DFT results

crystal; symmetry; theory; calculated offset of the smallest direct gap above Eg from the modified Becke–Johnson (mBJ) potential [eV]
CsPbBi; Pnma, No. 62; mBJ; 0.11